Simulation summary

Within r2SCAN, Pb2Ge(SeO3)4 (P21/c) is found to have a bulk elastic modulus of 42 GPa.
Within PBEsol, Mg8OsAu8Sn10 (I-4m2) is found to have a bulk elastic modulus of 78 GPa.